| Crystal | System | Method | Remark | log10 D (cm²/s) at 100 °C, EF at the CBM, with trapping in charge state 0 | log10 D (cm²/s) at 200 °C, EF at the CBM, with trapping in charge state 0 | log10 D (cm²/s) at 300 °C, EF at the CBM, with trapping in charge state 0 | log10 D (cm²/s) at 400 °C, EF at the CBM, with trapping in charge state 0 |
|---|---|---|---|---|---|---|---|
| oxygen vacancy (V_O) in low-density amorphous InGaZnO4 (ρ = 5.53 g/cm³) | 168-atom model no. 6 | r²SCAN + transition-state theory | a learned potential made the glass; not checked against measurements | -17.6 | -14.2 | -12.0 | -10.5 |